With LDA, we obtain for Al3As2Sb (P3m1) (remark: doubtful) a mean electron effective mass of 0.34 electron masses.